{"compound": "MgZrZn2", "system": "slab cut parallel to the (110) plane, about 9 Å thick, with silver in place of the outermost magnesium", "method": "PBEsol", "mean distance to the nearest neighbour [Å]": 2.742, "height between the outermost atoms [Å]": 6.510, "distance from a replaced site to the nearest atom of the rest of the film [Å]": 2.677}
{"compound": "(010) InGa3PAs3 surface", "space_group": "P1, triclinic", "system": "t_film = 6.0 Å", "method": "r²SCAN+D3(BJ)-ATM", "ionization energy [eV]": 5.27}
{"compound": "Mn2Ga2Si", "space_group": "P-3m1, trigonal", "method": "r²SCAN+SOC", "computed band gap [eV]": 0.00}
{"compound": "NbWSnS6", "space_group": "Cm, monoclinic", "system": "ultrathin sheet, 1L", "method": "r²SCAN+D3(BJ)", "formation energy [eV per atom]": -0.68}
{"compound": "Cu2InAlO4", "space_group": "Pmma", "system": "Ag substituting for Cu (site 1 of 2), 1 in 8", "method": "DSH", "computed widest gap near the Fermi level [eV]": 3.012, "computed gap between filled and empty levels [eV]": 3.012}
{"compound": "Fe5CoNi4", "system": "(110) film, about 8 Å thick ({310} on the underlying tetragonal axes), with Pd for the outermost Fe", "method": "r2SCAN", "magnetic moment [μB per atom]": 1.73}
{"compound": "Sr2Au4InSn3", "space_group": "C222, orthorhombic", "system": "Pt substitutional on Au (Pt_Au) (site 2 of 3), site fraction 1/12", "method": "r2SCAN", "density of states within about 0.4 eV of the Fermi level [states/eV per atom]": 0.401}
{"compound": "InGa4PAs4", "space_group": "Imm2", "system": "(010) surface, 8.1 Å film", "method": "HSE06", "computed smallest direct gap [eV]": 1.828}
{"compound": "(110) Nb3Ir4Zn surface", "space_group": "P4/mmm, tetragonal", "system": "t_film = 10.1 Å", "method": "r2SCAN", "density of states within about 0.2 eV of the Fermi level [states/eV per atom]": 0.876}
{"compound": "Pt5S4Se6", "space_group": "P3m1, trigonal", "system": "neutral Li interstitial (Li_i), 60 atoms per supercell", "method": "r²SCAN+D3(BJ)", "largest shift of a host atom [Å]": 0.228}
{"compound": "Ta5B2P", "space_group": "Fmmm", "system": "neutral Ta vacancy (9-fold site), 32-atom cell, from the pure elements", "method": "r2SCAN", "formation energy [eV]": 4.37}
{"compound": "chalcopyrite copper aluminum sulfide", "system": "vanadium substitutional on Cu, site fraction 1/10", "method": "r²SCAN+rVV10", "net spin moment of the cell [μB]": 4, "largest spin moment on one atom [μB]": 2.755}
{"compound": "GaAs", "space_group": "P42/mnm", "system": "(100) surface, 13.8 Å film", "method": "SCAN+rVV10", "remark": "doubtful: it includes the strain energy of another functional's geometry", "surface energy [J/m²]": 0.54, "expt.": "GaAs (zinc-blende, F-43m): surface energy = 0.86 J/m² ((110) face)"}
{"compound": "(001) Pd8AuZn2 surface", "space_group": "C2/m, monoclinic", "system": "t_film = 5.9 Å", "method": "HSE06", "computed band gap [eV]": 0.00}
{"compound": "(11-20) InAlAs2 surface", "space_group": "P3m1, trigonal", "system": "t_film = 4.1 Å", "method": "GW (G0W0 from r²SCAN)", "computed band gap [eV]": 3.30}
{"compound": "Zr3Pt2AuAl3", "space_group": "P31m, trigonal", "system": "Fe substitutional on Pt (Fe_Pt), site fraction 1/6", "method": "HSE06", "substitution energy [eV]": 3.56}
{"compound": "Ti3Ga", "space_group": "Pm-3n", "system": "Ge substituting for Ga, 1 in 8", "method": "PBEsol", "substitution energy [eV]": -0.45}
{"compound": "(100) YNi4Sn6 surface", "space_group": "I-42m, tetragonal", "system": "t_film = 10.1 Å", "method": "r²SCAN+SOC", "work function [eV]": 4.37}
{"compound": "SrRhO6At", "space_group": "P312, trigonal", "system": "neutral H interstitial (H_i), 27 atoms per supercell", "method": "PBE0", "computed gap between filled and empty levels [eV]": 1.962, "net spin moment of the cell [μB]": 1, "largest spin moment on one atom [μB]": 0.357}
{"compound": "Cd4ZnSeTe4", "space_group": "I-4m2, tetragonal", "system": "Ga substitutional on Cd (Ga_Cd) (next to 4 Te), site fraction 1/20", "method": "MACE-MPA-0 (machine-learned potential)", "substitution energy [eV]": 0.62}
{"compound": "TaNi3Pd3Al", "space_group": "Fmm2, orthorhombic", "method": "r2SCAN", "density [g/cm³]": 11.00, "mean distance to the nearest neighbour [Å]": 2.615, "lattice constant a [Å]": 7.514, "lattice constant b [Å]": 7.531, "lattice constant c [Å]": 15.01, "mean distance from Pd to its 12 nearest neighbours [Å]": 2.662}
{"compound": "(110) MgRuIrGe surface", "space_group": "F-43m, cubic", "system": "t_film = 8.5 Å", "method": "MS1", "remark": "doubtful: it includes the strain energy of another functional's geometry", "surface energy [J/m²]": 1.93}
{"compound": "Nb2FeB2", "space_group": "P4/mbm, tetragonal", "method": "PBEsol", "magnetic moment [μB per atom]": 0.34}
{"compound": "FrZnAs", "space_group": "P-6m2, hexagonal", "method": "HSE06", "computed smallest direct gap [eV]": 0.681}
{"compound": "Hf2TaCo4Ge2Si2", "space_group": "Imm2, orthorhombic", "method": "r²SCAN+rVV10", "remark": "doubtful: it includes the strain energy of another functional's geometry", "energy of mixing from Ta3Co4Ge2Si2 and Hf3Co4Ge2Si2 in the Immm structure [meV/atom]": -14.47}
{"compound": "NaLi2BiBr6", "space_group": "R3, rhombohedral", "method": "WC", "computed widest gap near the Fermi level [eV]": 3.228, "computed gap between filled and empty levels [eV]": 3.228}
{"compound": "SnGe3Se8", "space_group": "C2", "method": "HSE06", "computed widest gap near the Fermi level [eV]": 2.539, "computed gap between filled and empty levels [eV]": 2.539}
{"compound": "Sc4Ru2GaSn", "space_group": "R-3m, rhombohedral", "system": "neutral Sn vacancy (V_Sn), 32 atoms per supercell", "method": "PBEsol", "density of states within about 0.4 eV of the Fermi level [states/eV per atom]": 0.557}
{"compound": "berndtite (tin(IV) sulfide)", "space_group": "P-3m1, trigonal", "system": "Bi substitutional on Sn (Bi_Sn), site fraction 1/9", "method": "HSE06+D3(BJ)", "remark": "doubtful: it includes the strain energy of another functional's geometry", "substitution energy [eV]": 1.78}
{"compound": "Sr2ZnGeN", "space_group": "P2_1/m, monoclinic", "method": "HISS", "density of states within about 0.2 eV of the Fermi level [states/eV per atom]": 0.409}
{"compound": "Na10AsPO8Te2", "space_group": "P-4m2, tetragonal", "method": "MACE-MPA-0+D3(BJ) (machine-learned potential)", "shear modulus (Hill average) [GPa]": 16.07, "Young's modulus (Hill average) [GPa]": 41.74, "highest zone-centre vibration of the computed cell [cm⁻¹]": 1008, "energy of mixing from Na5PO4Te and Na5AsO4Te in the P4/nmm structure [meV/atom]": 0.561, "Poisson's ratio (Hill average)": 0.298, "longitudinal speed of sound in a polycrystal [km/s]": 4.431}
{"compound": "sodium peroxide", "space_group": "Cmce, orthorhombic", "system": "neutral Na vacancy (V_Na), 32 atoms per supercell", "method": "r2SCAN", "net spin moment of the cell [μB]": 1, "largest spin moment on one atom [μB]": 0.140}